| Formula | Functional | Remark | Activation barrier from the separately adsorbed reactants [eV] |
|---|---|---|---|
| MoBr* + H* -> Mo* + HBr* on molybdenum(110) | RPBE//rev-vdW-DF2 | only an estimate, as no saddle converged; the top lies below the separated reactants or products | 1.86 |